{"compound": "SrCu2O2", "space_group": "I41/amd", "method": "HSE", "heat of formation [eV atom⁻¹]": -1.5}
{"compound": "Mg4Au3As", "space_group": "R-3m", "method": "GGA-PBEsol", "heat of formation [eV atom⁻¹]": -0.5}